Computed values

Task: estimate the r²SCAN result for hexagonal AlTc3Th2 (space group P6_3/mmc, #194).
Answer: density 11.13 g/cm³, energy above competing phases 54 meV/atom, cohesive energy 5.98 eV/atom and states at Fermi level 1.01 per eV per atom

Q: What does HSE give for NaSnP (space group P3m1)?
A: The theoretical least direct gap is 1.93 eV.

Task: estimate the r²SCAN+rVV10 result for cubic IrAuRb2Br6 (space group Fm-3m, #225).
Answer: density 5.93 g/cm³, energy above competing phases 117 meV/atom, cohesive energy 3.09 eV/atom and states at Fermi level 0.12 per eV per atom

Task: estimate the r²SCAN+rVV10 result for LiSbSCl2 (space group Cmcm).
Answer: net moment 0.0 μB/atom

Q: What does r²SCAN give for C15 Pt2Na (space group Fd-3m, #227)?
A: The energy of formation is -0.4 eV/atom.

Task: estimate the HSE result for trigonal Mn2MgSb2 (space group P-3m1, #164).
Answer: theoretical band gap 1.0 eV

Q: What does r²SCAN, quasi-harmonic to first order give for monoclinic SrVO6P (space group P2_1/c, #14)?
A: The mean linear thermal expansion at 300 K by r2SCAN is 8.4 10⁻⁶/K, the mean linear thermal expansion from 300 to 1000 K by r2SCAN is 9.6 10⁻⁶/K, the mean Grüneisen parameter at 300 K by r2SCAN is 0.88 and the thermal pressure coefficient at 300 K by r2SCAN is 1.95 MPa/K.

Q: What does r²SCAN give for trigonal Bi2Zn2LiK (space group P-3m1, #164)?
A: The volume is 27 Å³/atom.

Task: estimate the HSE result for orthorhombic ZnSr2P2 (space group Pmmn, #59).
Answer: theoretical band gap 1.1 eV

Q: What does the Bethe-Salpeter equation (on r²SCAN's bands) give for CsSnVO4 (space group P3m1) (gap: G0W0)?
A: The binding energy of the lowest singlet exciton by the Bethe-Salpeter equation is 1.242 eV, the height of the first bright exciton above the lowest singlet is 70 meV, the separation of the lowest singlet from the first that isn't dark is 22 meV, the total oscillator strength of the first bright exciton is 2.34 per nm³, the best-polarised oscillator strength of the first bright exciton is 3.5 per nm³ and the height of the lowest singlet exciton above the lowest triplet is 410.7 meV.

Task: estimate the HSE result for BeAs2 (space group I41/amd).
Answer: theoretical band gap 0.2 eV

Task: estimate the r²SCAN result for orthorhombic InCdMgY (space group Pmmm, #47).
Answer: net moment 0.0 μB/atom

Q: What does G0W0 from r²SCAN give for YZnPS (space group P3m1)?
A: The least direct gap by G0W0 from r2SCAN is 2.89 eV and the excess of the least direct gap over the band gap by G0W0 from r2SCAN is 0.91 eV.

Q: What does the Bethe-Salpeter equation for an X-ray absorption spectrum (on r²SCAN's bands) give for triclinic H3F6N (space group P1, #1)?
A: The cross-section at the first peak of the N K edge by the Bethe-Salpeter equation is 24.445 Mb.

Task: estimate the HSE result for tetragonal PtZnS2 (space group P4_2/mmc, #131).
Answer: theoretical least direct gap 2.60 eV and theoretical band gap with spin-orbit coupling 1.80 eV

Task: estimate the GGA-PBEsol result for cubic HgLi7 (space group Pm-3, #200).
Answer: energy of formation -0.1 eV/atom

Q: What does PBE0 give for monoclinic TaLiSiO5 (space group Cc, #9)?
A: The net moment is 0.0 μB/atom.

Task: estimate the r²SCAN result for Li2MgGa (space group Fm-3m).
Answer: density 2.74 g/cm³, energy above competing phases 51 meV/atom, cohesive energy 2.13 eV/atom and states at Fermi level 0.29 per eV per atom

Task: estimate the r²SCAN+rVV10 result for orthorhombic NiCa4N3 (space group Amm2, #38).
Answer: net moment 0.0 μB/atom

Task: estimate the PBE0 result for tetragonal AlLiNa2F6 (space group I4_1/acd, #142).
Answer: net moment 0.0 μB/atom

Q: What does r²SCAN give for orthorhombic CuRhLi2 (space group Pmmm, #47) (wavelength: 633, thickness: 10)?
A: The chroma C* is 4, the share of sunlight that a flat surface absorbs is 38 %, the transmittance of daylight through a film 10 nm thick is 31 %, the width of the hyperbolic range of photon energy is 0.34 eV and the contrast of the reflectance between polarisations at 633 nm is 22 points.

Q: What does r²SCAN+rVV10 with independent particles and HSE06's gap, where absorption reaches 1 per μm give for monoclinic tritin tetroxide (space group P2_1/c, #14) (remark: by direct transitions alone, 0.33 eV above the indirect gap)?
A: The photon energy at which absorption reaches 1 per μm is 2.81 eV.

Q: What does HSE give for triclinic potassium tetracyanopalladate(II) (space group P-1, #2)?
A: The theoretical least direct gap is 5.47 eV, the density is 1.88 g/cm³ and the energy above competing phases is 63 meV/atom.

Task: estimate the r²SCAN, from the Fermi surface result for rhombohedral Ir7Y9 (space group R-3, #148).
Answer: mean plasma frequency 2.91 eV